Calculated properties

Q: What does r2SCAN give for the P_i defect in TiAlN2 (No. 141) (another low site, P takes a site of N and pushes that atom out, P next to 3 Al and 3 Ti and 2 N, host N displaced off the lattice sites, 0.08 Å from the nearest ideal N site)?
A: The Bader charge on P is -1.89 e and the P Bader volume is 17.8 Å3.

Task: estimate the r2SCAN result for one P atom captured by the Ti monovacancy in titanium disilicide (TiSi2) (No. 63) (P next to 8 Si).
Answer: Bader charge on P -1.46 e and P Bader volume 18.2 Å3

Q: What does r2SCAN give for one P atom captured by the Nb monovacancy in niobium trialuminide (NbAl3) (No. 139) (P next to 8 Al)?
A: The Bader charge on P is -2.76 e and the P Bader volume is 26.1 Å3.

Q: What does r2SCAN give for P_Ru in a-Ru72B28 (mean over sites) (remark: a learned potential made the glass)?
A: The Bader charge of P is -0.14 e, the Bader volume of P is 12.4 Å3, the local magnetic moment of P is 0 Bohr magnetons and the dNN of P is 2.29 Å.

Q: What does r2SCAN give for Au on Ga's site in zinc-blende GaP (F-43m) (charge -2, atom: P with 3 Ga at 2.31 Å and 1 Au at 2.39 Å, 2.4 Å from the defect)?
A: The net Bader charge on P in the ground state is -0.62 e and the shift in the QTAIM atomic charge of P from its value in the defect-free crystal is 0.18 e.

Q: What does r2SCAN give for the H_i–P_Si complex in zircon-type ZrSiO4 (charge -2, atom: P with 1 H at 1.38 Å, 3 O at 1.66 to 1.81 Å and 1 Si at 2.48 Å, part of the defect)?
A: The net Bader charge on P in the ground state is 2.12 e.

Q: What does r2SCAN give for P on Si's site next to Ti on Hf's site in HfSiO4 (I41/amd) (charge +1, atom: P with 4 O at 1.53 to 1.55 Å, part of the defect)?
A: The net Bader charge on P in the ground state is 3.75 e.

Q: What does r2SCAN give for interstitial P in WC (P-6m2) (most stable site, P takes a site of C and pushes that atom out, P next to 6 W and 9 C, host C displaced off the lattice sites)?
A: The Bader charge on P is -0.87 e and the P Bader volume is 12.6 Å3.